Calculated properties

1. Sc<sub>2</sub>OsIr (Fm-3m): r²SCAN Bader volume averaged over Sc sites 9.4 Å3, Bader volume averaged over Os sites 23.3 Å3, Bader volume averaged over Ir sites 23.6 Å3
2. Ca<sub>2</sub>ZrRh<sub>4</sub>As<sub>3</sub> (P-4m2): r²SCAN wavelength of the dip in reflectivity 740 nm, reflectivity at the dip wavelength 42 %
3. Y<sub>3</sub>PdGa<sub>3</sub>Ge<sub>2</sub> (P-62m): r²SCAN plasma frequency ω<sub>p</sub> 3.36 eV, root-mean-square Fermi velocity 4.74 ×10⁵ m/s, electrical resistivity times electron MFP 22.0 ×10⁻¹⁶ Ω m², smallest principal plasma frequency 3.35 eV, highest plasma frequency ω<sub>p</sub> in any direction 3.36 eV, resistivity scaling figure of merit ρλ for the best axis 20.1 ×10⁻¹⁶ Ω m²
4. CaPt<sub>4</sub>B (P6/mmm): r²SCAN atomic volume 16.2 Å3/atom
5. cubic strontium zirconium trioxide: r²SCAN energy separation between the two highest valence bands 0.00 eV
6. TlTi<sub>2</sub>Cl<sub>6</sub> (C2/m): r²SCAN+U+rVV10 VBM-referenced center of mass of the occupied Cl 3p partial DOS -4.20 eV
7. ZrZn2Ge2 (Cmcm): r²SCAN small-sphere absorption in water over the 400–700 nm range 9.7 μm²/μm³, small-sphere absorption in water over the 700–1350 nm range 3.4 μm²/μm³
8. K<sub>3</sub>PuV<sub>2</sub>O<sub>8</sub> (P-3m1): r²SCAN shifted to the HSE06 gap n<sub>o</sub>(589 nm) 2.26, refractive index along the c axis at 589 nm 2.08
9. Mg<sub>2</sub>FeTaO<sub>6</sub> (R3): r²SCAN+U shifted to the HSE06 gap n<sub>o</sub>(589 nm) 2.10, refractive index along the c axis at 589 nm 2.05
10. Pd<sub>6</sub>Pt<sub>2</sub>Sn (C2/m): r²SCAN Sn 5p electron count per atom (filled states) 2.5, occupied Sn 5p band center relative to the Fermi level -4.55 eV
11. Y<sub>2</sub>MgAg<sub>3</sub> (P-3m1): r²SCAN ⟨q<sub>Bader</sub>⟩(Y) 1.63 e, ⟨q<sub>Bader</sub>⟩(Mg) 1.45 e, ⟨q<sub>Bader</sub>⟩(Ag) -1.57 e
12. Mg<sub>4</sub>Pd<sub>3</sub>As (R-3m): r²SCAN plasma frequency ω<sub>p</sub> 5.46 eV, root-mean-square Fermi velocity 7.63 ×10⁵ m/s, electrical resistivity times electron MFP 13.2 ×10⁻¹⁶ Ω m², smallest principal plasma frequency 5.41 eV, highest plasma frequency ω<sub>p</sub> in any direction 5.49 eV, resistivity scaling figure of merit ρλ for the best axis 12.7 ×10⁻¹⁶ Ω m²
13. Ca2MgAu3Ga4 (P-4m2): r²SCAN calcium 3d density of states at the Fermi energy per eV per calcium atom 0.41, gold 5d density of states at the Fermi energy per eV per gold atom 0.11, gallium 4s density of states at the Fermi energy per eV per gallium atom 0.052, gallium 4p density of states at the Fermi energy per eV per gallium atom 0.65
14. glaserite-type Rb<sub>3</sub>LuV<sub>2</sub>O<sub>8</sub>: r²SCAN shifted to the HSE06 gap n<sub>o</sub>(589 nm) 1.86, refractive index along the c axis at 589 nm 1.91
15. La2Al3 (Fdd2): r²SCAN CIELAB lightness L* 82, CIE 1976 a* coordinate -1, CIELAB b* (+ yellow, − blue) 2, chroma in the CIE L*a*b* colour space 3
16. La<sub>2</sub>Au<sub>4</sub>SnGe<sub>3</sub> (P-4m2): r²SCAN Im ε<sub>inter</sub> at ħω = 0.5 eV 50, Im ε<sub>inter</sub> at ħω = 0.75 eV 25, Im ε<sub>inter</sub> at ħω = 1 eV 22, Im ε<sub>inter</sub> at ħω = 1.25 eV 24, Im ε<sub>inter</sub> at ħω = 1.5 eV 27, Im ε<sub>inter</sub> at ħω = 2 eV 21